Simulation summary

Compound, Space group, System, Method, Remark, net magnetization [μB/atom], experiment
trigonal Ca₃NbFe₂S₉, P3̄m1, on the lattice of Sr3NbFe2S9, r²SCAN, -, 0.6, -
hexagonal CeZnIn, P6₃/mmc, -, HSE, -, 0.5, -
orthorhombic Fe₃Ir₂PdNi₆, Pmm2, on the lattice of Fe3Co2PdNi6, GGA-PBEsol, -, 1.0, -
rhombohedral Co₂CrGaO₆, R3, -0.8% biaxial strain in the (0001) plane, HSE, -, 0.3, -
tetragonal Al₄RuCo₄Ni, P4/mmm, -, DFT-LDA, doubtful, 0.2, -
rhombohedral Li₂MnTeO₆, R3, spins parallel, GAM, -, 0.3, -
cubic MnBiO₃, Pm3̄m, -, WC, -, 0.7, "MnBiO3 (phase not stated): saturation moment per atom = 0.72 μB (bulk, low temperature, per perovskite unit cell)"
cubic perovskite RbUO₃, -, -, TM, -, 0.2, -
CrPt6Au, P4/mmm, spins alternating (100) planes, r²SCAN, -, 0.0, -
tetragonal Sr₂FeTaO₆, P4/mmm, +3% biaxial strain in the (001) plane, HSE, -, 0.5, -
tetragonal NiTaF₆, P4/mmm, P4/mmm order with 33% unlike pairs, GGA-PBEsol, -, 0.2, -
tetragonal Ti₂CoAu, P4/mmm, -, GGA-PBEsol, doubtful: it relaxed to a cell whose proportions differ from the given one's by over 8%, 0.1, -
MgCo2, Fd-3m, -, GGA-PBEsol, -, 1.0, -
CrCo2Ge, P4/mmm, +1.6% biaxial strain in the (110) plane, AM05, -, 1.0, -
orthorhombic Mn₄SSe₂Te, Pmm2, at 2 GPa, GGA-PBEsol, -, 2.3, -
Cr4Al11, P-1, at 4 GPa, r²SCAN, "doubtful: the cells may differ in a second way, such as a distortion that only some of them made, so their differences needn't come from the stated change", 0.1, -